According to HSE06, CaNiAgGe (101) [P4/nmm] (film 11.0 angstroms in thickness) has an electronic density of states near the Fermi level (within about 0.2 eV) of 0.338 states/eV per atom.

At the mBEEF level, Ru2IrSi3 (101) [P4/mmm] (film 5.6 angstroms in thickness) (remark: doubtful) shows an electronic density of states near the Fermi level (within about 0.2 eV) of 0.351 states/eV per atom.

According to r2SCAN, Ti4Mo3 (100) [C2/m] (film 9.5 angstroms in thickness) has an electronic density of states near the Fermi level (within about 0.2 eV) of 1.198 states/eV per atom.

According to MS-B86bl, FeCu2Al4 (0001) [R-3m] (film 13.2 angstroms in thickness) has an electronic density of states near the Fermi level (within about 0.2 eV) of 0.328 states/eV per atom, a spin polarisation of the electronic states near the Fermi level of 43.88 % and a maximum site-projected spin moment of 1.041 Bohr magnetons.